DFT results

SnAg₆Sb (space group P4/mmm, #123)
functional: GGA-PBEsol
remark: doubtful
electronic DOS in a window of about ±0.4 eV centered on the Fermi energy: 0.277 states/eV per atom

Mo₂TaC₂ (space group C2/m, #12)
functional: r²SCAN+SOC
electronic DOS in a window of about ±0.4 eV centered on the Fermi energy: 0.478 states/eV per atom

Ag₃SbTe₄ (space group Pmn2₁, #31)
functional: GGA-PBEsol
electronic DOS in a window of about ±0.4 eV centered on the Fermi energy: 0.353 states/eV per atom

ScPd2In7 (space group I4/mmm)
functional: r²SCAN+D3(BJ)-ATM
electronic DOS in a window of about ±0.4 eV centered on the Fermi energy: 0.325 states/eV per atom

palladium ditelluride (space group Pnma, #62), v_{Pd}×, calculated in a cell of 24 atoms
functional: r²SCAN+SOC
electronic DOS in a window of about ±0.4 eV centered on the Fermi energy: 0.464 states/eV per atom

SnInSr₂ (space group P2₁/m, #11)
functional: HSE
electronic DOS in a window of about ±0.4 eV centered on the Fermi energy: 0.424 states/eV per atom

AlGa₂N₂P (space group P6₃mc, #186), Hg_{Ga} (3-fold site), x_Hg = 6.25%
functional: HSE
electronic DOS in a window of about ±0.4 eV centered on the Fermi energy: 0.047 states/eV per atom

Hf₄BN₃ (space group Pm-3m, #221), Nᵢ×, calculated in a cell of 32 atoms
functional: HSE
electronic DOS in a window of about ±0.4 eV centered on the Fermi energy: 0.201 states/eV per atom

AgAuSb (space group F-43m, #216)
functional: r²SCAN
electronic DOS in a window of about ±0.4 eV centered on the Fermi energy: 0.325 states/eV per atom

AlCr₇VTa₃ (space group P3m1, #156), Va_{Cr}× (site 1 of 3), calculated in a cell of 36 atoms
functional: r²SCAN
electronic DOS in a window of about ±0.4 eV centered on the Fermi energy: 0.783 states/eV per atom

Al₂CoFe₄ (space group R-3m, #166), Fe_{Co}×, calculated in a cell of 28 atoms
functional: GGA-PBEsol
remark: doubtful
electronic DOS in a window of about ±0.4 eV centered on the Fermi energy: 0.928 states/eV per atom
spin polarisation near the Fermi level: 19.91 %
total spin moment per cell: 28.15 μB
maximum site-projected spin moment: 2.132 μB

L12 SnPt₃ (space group Pm-3m, #221)
functional: HISS
electronic DOS in a window of about ±0.4 eV centered on the Fermi energy: 0.234 states/eV per atom

Ta2RuCo5 (space group Cmmm), Ni substituting for Ru, 1 in 4
functional: GGA-PBEsol
electronic DOS in a window of about ±0.4 eV centered on the Fermi energy: 1.078 states/eV per atom

BaScO3 (space group Pm-3m)
functional: AM05
electronic DOS in a window of about ±0.4 eV centered on the Fermi energy: 1.009 states/eV per atom

CrTi₄N₅ (space group R-3m, #166)
functional: PBEsol+SOC
electronic DOS in a window of about ±0.4 eV centered on the Fermi energy: 0.454 states/eV per atom
maximum site-projected spin moment: 2.297 μB
largest magnitude of the atomic orbital moment μL: 0.024 μB

WC-type molybdenum monocarbide, Ni_{Mo}, 1 out of 18
functional: HISS
electronic DOS in a window of about ±0.4 eV centered on the Fermi energy: 0.188 states/eV per atom

Al₃Ru₄W (space group I4/mmm, #139), Al_{W}×, calculated in a cell of 32 atoms
functional: HSE
electronic DOS in a window of about ±0.4 eV centered on the Fermi energy: 0.333 states/eV per atom

RhIr₂Nb (space group P4/mmm, #123)
functional: HSE
electronic DOS in a window of about ±0.4 eV centered on the Fermi energy: 0.293 states/eV per atom
G_VRH: 215.2 GPa
E_VRH: 531.4 GPa
elastic stiffness c11: 558.4 GPa
elastic stiffness c12: 210.9 GPa
elastic stiffness c13: 229.0 GPa

D0c AlPt₃, Ti_{Al}, 1 out of 8
functional: r²SCAN+D3(BJ)-ATM
electronic DOS in a window of about ±0.4 eV centered on the Fermi energy: 0.499 states/eV per atom

κ-carbide AlCo₃C, Co_{Al}×, calculated in a cell of 35 atoms
functional: r²SCAN
electronic DOS in a window of about ±0.4 eV centered on the Fermi energy: 0.485 states/eV per atom
spin polarisation near the Fermi level: -13.78 %
total spin moment per cell: 22.25 μB
maximum site-projected spin moment: 2.209 μB

A15 niobium-germanium, Rh_{Ge}, x_Rh = 25%
functional: DFT-LDA
electronic DOS in a window of about ±0.4 eV centered on the Fermi energy: 0.942 states/eV per atom

NiAs-type SnPt
functional: r²SCAN+rVV10
electronic DOS in a window of about ±0.4 eV centered on the Fermi energy: 0.354 states/eV per atom

Al₃Rh₂Fe (space group P4/mmm, #123), v_{Fe}×, calculated in a cell of 24 atoms
functional: r²SCAN
electronic DOS in a window of about ±0.4 eV centered on the Fermi energy: 0.313 states/eV per atom

PdSrAs (space group Cmcm, #63)
functional: HSE
remark: doubtful
electronic DOS in a window of about ±0.4 eV centered on the Fermi energy: 0.380 states/eV per atom

PdSi₂P₃ (space group Imm2, #44)
functional: r²SCAN+SOC
electronic DOS in a window of about ±0.4 eV centered on the Fermi energy: 0.137 states/eV per atom

Al₈Ir₂Ti (space group Immm, #71)
functional: r²SCAN
electronic DOS in a window of about ±0.4 eV centered on the Fermi energy: 0.311 states/eV per atom

GaAlPdLaGe (space group C2, #5)
functional: AM05
electronic DOS in a window of about ±0.4 eV centered on the Fermi energy: 0.282 states/eV per atom

ordered Hf₀.₅Zr₀.₅MoSi (space group Pmn2₁, #31)
functional: r²SCAN
electronic DOS in a window of about ±0.4 eV centered on the Fermi energy: 0.424 states/eV per atom
mixing energy relative to HfMoSi and ZrMoSi in the Pnma structure: 0.947 meV atom⁻¹

W₃ZrHf₂N₆ (space group P3, #143)
functional: HSE03
electronic DOS in a window of about ±0.4 eV centered on the Fermi energy: 0.125 states/eV per atom

VBa₂S₄ (space group P2₁/m, #11), Cr_{V}, 1 out of 4
functional: HSE
electronic DOS in a window of about ±0.4 eV centered on the Fermi energy: 0.001 states/eV per atom
total spin moment per cell: 5 μB
maximum site-projected spin moment: 2.015 μB

PtPdCuSn (space group I-4m2), Ag substituting for Pt, 1 in 8
functional: r²SCAN+rVV10
electronic DOS in a window of about ±0.4 eV centered on the Fermi energy: 0.386 states/eV per atom

La4Te2SeS (space group P2/m), I substituting for Se, 1 in 4
functional: r²SCAN+D3(BJ)
remark: doubtful: the average over energy may be far from the value at the Fermi level itself, and can even change the other way
electronic DOS in a window of about ±0.4 eV centered on the Fermi energy: 0.542 states/eV per atom